DFT results

Compound, Symmetry, Case, Theory, Result
Ba7Bi4O, C2/m, -, HSE06, theoretical minimum direct energy gap 1.38 eV
Zr5Al4, P63/mcm, (30-34) surface, r²SCAN, work function Φ 4.0 eV
Cu3Se2S, Imm2, -, r2SCAN+rVV10, bulk modulus B 86 GPa
Cs7SrPd4I24, Fmm2, -, HSEsol, formation energy per atom -0.9 eV atom⁻¹
W2Mn3Si, P6_3/mmc, -, r²SCAN, volume 13 Å^3/atom
CuVO3, C2/c, -, r²SCAN, net spin moment 0.0 Bohr magnetons per atom
Mg5Te4S, I-4m2, -, r2SCAN+rVV10, theoretical minimum direct energy gap 2.77 eV
Ti4NiC2, Cmcm, -, r²SCAN, formation energy per atom -0.7 eV atom⁻¹
CuGeAsTe, Pca21, -, HSE06, theoretical band gap 0.3 eV
BaY2O4, Pnma, -, HSE06, theoretical minimum direct energy gap 4.84 eV; theoretical band gap in the presence of spin-orbit coupling 4.83 eV
Sc4MgRh, F-43m, -, r²SCAN, volume 22 Å^3/atom
Ti8Sn, I4/mmm, -, r2SCAN+rVV10, theoretical density 5.27 g/cm3; decomposition energy ΔEd (compound minus competing phases) 40 meV/atom; cohesive energy 4.88 eV atom⁻¹; density of states at the Fermi level 1.02 per eV per atom